{"compound": "a regular Si-Si bond near the interface of SiO2 on Si(001) (model 2)", "system": "1.9 Å into the Si from interface 1, at a site bonded to 2 O + 2 Si", "method": "TASK", "remark": "one site in one model; one charge is only metastable; the same calculation in HSE06 missed its lab check", "+2/+1 CTL with respect to the VBM of Si [eV]": -0.33, "+2/0 CTL with respect to the VBM of Si [eV]": -1.04, "+1/0 CTL with respect to the VBM of Si [eV]": -1.75}
{"compound": "O vacancy near the interface of HfO2/SiO2 on Si(110)", "system": "2.5 Å past interface 1, in the a-SiO2 film covering the top (110) face of Si, site's bonded neighbours: 2 Si", "method": "HSE06", "remark": "one site in one model; one charge is only metastable; not converged with the cell's size; this method missed its lab check", "+1/0 CTL with respect to the VBM of Si [eV]": -1.98, "(+1/0) charge transition level below the CBM of Si [eV]": 3.10, "defect level (+1/0) above E_V of a-SiO2 [eV]": 1.64, "energy from the +1/0 transition level up to the amorphous SiO2 CBM [eV]": 5.83, "defect level (+1/0) above E_V of a-HfO2 [eV]": 0.87, "energy from the +1/0 transition level up to the amorphous HfO2 CBM [eV]": 4.68}